DFT results

Crystal	Case	Functional	Remark	Result
the reaction HCOOH* → COOH* + H* on Ir(211) precovered with 1.6 (Cp) per nm²	1.82 nm² cell	harmonic transition-state theory on optB88-vdW//rev-vdW-DF2	the same calculation in rev-vdW-DF2 missed its lab check on clean surfaces' barriers	log10 of the forward rate constant in s⁻¹ (200 °C) 10.7; log10 of the forward rate constant in s⁻¹ (300 °C) 11.0; log10 of the forward rate constant in s⁻¹ (400 °C) 11.2; log10 of the backward rate constant in s⁻¹ (300 °C, per site at unit coverages) 1.6
H2O(ads) → OH(ads) + H(ads) on MeCp-covered Ru(0001) (1.9 MeCp/nm²)	1.59 nm² cell	harmonic transition-state theory on r2SCAN+rVV10//rev-vdW-DF2	the same calculation in rev-vdW-DF2 missed its lab check on clean surfaces' barriers	log10 of the forward rate constant in s⁻¹ (200 °C) 7.2; log10 of the forward rate constant in s⁻¹ (300 °C) 8.1; log10 of the forward rate constant in s⁻¹ (400 °C) 8.8; log10 of the backward rate constant in s⁻¹ (300 °C, per site at unit coverages) 1.3
bond-breaking step HCOOH* → COOH* + hydrogen adatom on molybdenum (321) with a preadsorbed (CH3)3CN density of 3.0 nm⁻²	1.67 nm² cell	harmonic transition-state theory on r2SCAN+rVV10//rev-vdW-DF2	the same calculation in rev-vdW-DF2 missed its lab check on clean surfaces' barriers; the layer rearranges into a lower form than its reference; the layer has a lower arrangement that the search missed; counts from the reactant's rearranged layer; the search may have missed a lower arrangement of the layer	log10 of the forward rate constant in s⁻¹ (200 °C) 13.0; log10 of the forward rate constant in s⁻¹ (300 °C) 13.1; log10 of the forward rate constant in s⁻¹ (400 °C) 13.1; log10 of the backward rate constant in s⁻¹ (300 °C, per site at unit coverages) 4.8
reaction Rh(acac)(cod)* → Rh(acac)* + cod* on Rh(100)	acac: acetylacetonate, cod: 1,5-cyclooctadiene	harmonic transition-state theory on RPBE//rev-vdW-DF2	only an estimate, as no saddle converged	log10 of the forward rate constant in s⁻¹ (200 °C) -9.3; log10 of the forward rate constant in s⁻¹ (300 °C) -5.2; log10 of the forward rate constant in s⁻¹ (400 °C) -2.3; log10 of the backward rate constant in s⁻¹ (300 °C, per site at unit coverages) -4.2; log10 of the reaction probability per collision from the gas (300 °C) -24.6